Calculated properties

According to rev-vdW-DF2, a 6-atom In cluster on Si(111), with one H on each top Si atom (lowest form found, unreacted with the surface) (remark: the same calculation in r2SCAN+rVV10 missed its lab check; a larger cell may hold a lower, longer shape) has an average adatom–adatom binding energy per atom of the cluster, isolated-adatom reference (positive = attractive) of 0.86 eV and an E<sub>b</sub> = (E<sub>slab</sub> + n E<sub>atom</sub> − E<sub>cluster</sub>/slab)/n of 1.65 eV.